Simulation summary

| formula | case | theory | remark | coadsorption energy E_coads of both reactant molecules (negative = bound) [eV] | energy of the separated products relative to the separated reactants [eV] | net energy change from separated reactants to separated products at the best site located [eV] | reaction energy ΔEr (free reactants to adsorbed products, desorption excluded) [eV] |
|---|---|---|---|---|---|---|---|
| β-Si3N4(10-10) with 4.5 NH2 and 4.5 NH per nm² | etch step (*N)3Si(OH) + H2O(g) + H2O(g) → (*N)2Si(OH)2 + *NH + H2O(g) (H2O breaking the Si-N back bond, with a second H2O as the proton's relay), 1.32 nm² cell | r²SCAN+rVV10 | not checked against measurements | -1.31 | 0.21 | -0.42 | -0.15 |